HISS run on tetragonal ordered CdS0.75Se0.25 (I4/mmm), uniaxial strain ∥ [100]: +2% finished: volume = 20.9 Å³ per atom
HSE06 run on hexagonal ZrTa2C (zirconium tantalum carbide) (P63/mmc) (remark: without LO-TO splitting) finished: ω_max(Γ) = 654 cm⁻¹